Calculated properties

the study of a defect (r2SCAN, against HSE06's band edges, with one trapped carrier's self-interaction removed) predicts that a Sr_Ac center in VAc₃O₇ (space group P6₃) has a dopant formation energy at mid-gap of 0.42 eV.
r2SCAN+rVV10 gives Co₂MoZrSi₂ (space group Pmn2₁) a bulk modulus B of 225 GPa.